substrate-free film of 8 cation planes cut parallel to (100) from a halite-type AlN crystal (Fm-3m), 2×2 cell, with 2 H2O taken up on each face per 32 Å² cell by PBEsol on r2SCAN+rVV10 geometries (remark: not checked against measurements) => ΔE of the parent bulk phase versus wurtzite (P63mc) 207.2 meV per cation